When a neutral Sn vacancy (site 1 of 2) in MgCd3Sn2O6 (space group Pm) (24-atom cell) is calculated with HSE06+D3, the mean outward shift of the defect site's first shell of neighbours is 0.223 Å and the largest shift of a host atom is 0.585 Å.
When the neutral Te vacancy (next to 1 Hg, 1 Pb and 2 Zn) in Zn2HgPbTe4 (space group Pmm2) (32-atom simulation cell) is calculated with HSE06, the mean outward shift of the defect site's first shell of neighbours is -0.510 Å and the largest shift of a host atom is 2.654 Å.
We ran PBEsol on the neutral Cr vacancy in Mn3Cr4CeO12 (space group Im-3) (40-atom simulation cell) (remark: not the ground state) and found that its mean outward shift of the defect site's first shell of neighbours is 0.091 Å and its largest shift of a host atom is 0.311 Å.
When the neutral Ba vacancy (site 2 of 2) in BiSc2Ba3O9 (space group P-3m1) (30-atom simulation cell) is calculated with PBEsol, the mean outward shift of the defect site's first shell of neighbours is 0.055 Å and the largest shift of a host atom is 0.117 Å.
We ran r2SCAN on the neutral N vacancy (site 2 of 3) in GaIn2N3 (space group Cc) (36-atom simulation cell) and found that its mean outward shift of the defect site's first shell of neighbours is -0.046 Å and its largest shift of a host atom is 0.181 Å.
We ran r2SCAN on the neutral B vacancy in hexagonal RhB (32-atom simulation cell) and found that its mean outward shift of the defect site's first shell of neighbours is -0.018 Å and its largest shift of a host atom is 0.151 Å.
We ran r2SCAN on the neutral Rh vacancy (13-fold site) in In5Rh6La (space group Cmmm) (36-atom simulation cell) and found that its mean outward shift of the defect site's first shell of neighbours is -0.013 Å and its largest shift of a host atom is 0.163 Å.
When the neutral O vacancy in Pu2O2S (space group P-3m1) (30-atom simulation cell) is calculated with PBEsol, the mean outward shift of the defect site's first shell of neighbours is 0.100 Å and the largest shift of a host atom is 0.119 Å.
When a neutral Fe-on-Ga antisite defect in Sn2Ga3FeSc3 (space group P-62m) (27-atom simulation cell) is calculated with r2SCAN (remark: doubtful), the mean outward shift of the defect site's first shell of neighbours is -0.013 Å and the largest shift of a host atom is 0.120 Å.
When the neutral Na vacancy (site 1 of 2) in SnCaNa2Br6 (space group R3) (30-atom simulation cell) is calculated with r2SCAN, the mean outward shift of the defect site's first shell of neighbours is 0.071 Å and the largest shift of a host atom is 0.255 Å.
We ran r2SCAN on the neutral S vacancy (3-fold site) in GaSeS (space group P1) (36-atom simulation cell) and found that its mean outward shift of the defect site's first shell of neighbours is -0.017 Å and its largest shift of a host atom is 0.726 Å.
When the neutral Au vacancy (site 1 of 2) in BiAu3Pd12 (space group P4/mmm) (32-atom simulation cell) is calculated with r2SCAN, the mean outward shift of the defect site's first shell of neighbours is -0.060 Å and the largest shift of a host atom is 0.096 Å.
When the neutral K vacancy in ordered K0.4Li0.6I (space group C2/m) (30-atom simulation cell) is calculated with r2SCAN, the mean outward shift of the defect site's first shell of neighbours is 0.058 Å and the largest shift of a host atom is 0.161 Å.
When a neutral Ga-on-La antisite in LaCu2GaGe (space group I4mm) (25-atom cell) is calculated with r2SCAN, the mean outward shift of the defect site's first shell of neighbours is -0.005 Å and the largest shift of a host atom is 0.123 Å.
When the neutral Si vacancy (site 5 of 6) in Pt3TiSi6 (space group P3m1) (30-atom simulation cell) is calculated with r2SCAN, the mean outward shift of the defect site's first shell of neighbours is 0.022 Å and the largest shift of a host atom is 0.051 Å.
We ran r2SCAN on a neutral Cd-on-Mg antisite defect in ZnCd3Mg2Te6 (space group P-4m2) (24-atom simulation cell) and found that its mean outward shift of the defect site's first shell of neighbours is 0.039 Å and its largest shift of a host atom is 0.040 Å.
We ran r2SCAN on a neutral Hg-on-Cd antisite defect in ordered Cd0.5Hg0.5Se0.5Te0.5 (space group R3m) (28-atom simulation cell) and found that its mean outward shift of the defect site's first shell of neighbours is 0.010 Å and its largest shift of a host atom is 0.017 Å.
We ran r2SCAN on the neutral Pt vacancy in Pt3RhCa2 (space group R-3m) (24-atom simulation cell) and found that its mean outward shift of the defect site's first shell of neighbours is 0.010 Å and its largest shift of a host atom is 0.060 Å.
When the neutral Sc vacancy (site 1 of 2) in SnSc4C2Sb (space group P-6m2) (32-atom simulation cell) is calculated with r2SCAN, the mean outward shift of the defect site's first shell of neighbours is 0.161 Å and the largest shift of a host atom is 0.162 Å.
We ran r2SCAN on a neutral In-on-Ru antisite defect in In2RuY6 (space group P-62m) (54-atom simulation cell) and found that its mean outward shift of the defect site's first shell of neighbours is 0.197 Å and its largest shift of a host atom is 0.211 Å.
We ran r2SCAN on the neutral La vacancy in Y4La (space group R-3m) (35-atom simulation cell) and found that its mean outward shift of the defect site's first shell of neighbours is 0.033 Å and its largest shift of a host atom is 0.035 Å.
We ran r2SCAN on a neutral Ni vacancy (8-fold site) in YNi4Ga6 (space group P-6m2) (33-atom cell) and found that its mean outward shift of the defect site's first shell of neighbours is -0.013 Å and its largest shift of a host atom is 0.060 Å.
We ran r2SCAN on a neutral Ag vacancy (site 1 of 4) in Ag7In3 (space group P-1) (30-atom cell) and found that its mean outward shift of the defect site's first shell of neighbours is -0.046 Å and its largest shift of a host atom is 0.211 Å.
We ran r2SCAN on a neutral Zn vacancy (site 3 of 7) in Zn7S4Te3 (space group R3m) (42-atom cell) and found that its mean outward shift of the defect site's first shell of neighbours is 0.099 Å and its largest shift of a host atom is 0.164 Å.